Ag2B2S3Se (P1), P1 atomic arrangement with 40% mixed pairs
functional: optB88-vdW
remark: doubtful: it includes the strain energy of another functional's geometry
formation energy: -0.34 eV/atom